Within DFT (PBEsol), MnRu₅Ga₄(101) surface (P4/mmm) (11.7 Å slab) is found to have a magnetic moment per atom of 0.2 Bohr magnetons per atom.